Simulation summary

PbBAsO₅ [P3₁]; r2SCAN meta-GGA; main Raman peak position 849 cm-1; percent area of the most intense Raman band 29; absolute Raman scattering efficiency of the strongest line 220 ×10⁻⁹ per cm per sr; summed Raman efficiency ΣS_i (all peaks) 750 ×10⁻⁹ per cm per sr; mean ε∞ 3.70
Sn₂Ir [Fm-3m]; r2SCAN meta-GGA; ħΩ_p 6.0 eV; Fermi-surface rms of the electron group velocity 0.85 ×10⁶ m/s; D(EF) including both spins 0.41 per eV per atom; EPC constant λ 0.48; electron–phonon transport coupling constant λtr 0.46; median phonon energy weighted by α_tr²F(ω)/ω 13 meV